compound; symmetry; functional; log moment slope with log volume; hydrostatic bulk modulus [GPa]
RhPt2; Immm; r²SCAN; 3.53; 247